Simulation summary

crystal  symmetry  functional  result
monoclinic C<sub>5</sub>H<sub>4</sub>N<sub>2</sub>O<sub>7</sub>U  No. 14  r2SCAN+rVV10  electrons per atom (filled shells, U 6d) 1.7; band centre from the valence band top (filled shells, U 6d) -3.19 eV; electrons per atom (filled shells, U 5f) 2.6; band centre from the valence band top (filled shells, U 5f) -1.46 eV; electrons per atom (filled shells, C 2p) 2.4; band centre from the valence band top (filled shells, C 2p) -4.86 eV
monoclinic C<sub>9</sub>H<sub>6</sub>Cu<sub>3</sub>O<sub>9</sub>  No. 11  r2SCAN+rVV10  other spins edge below the valence band top 0.08 eV; other spins edge above the conduction band bottom 0.99 eV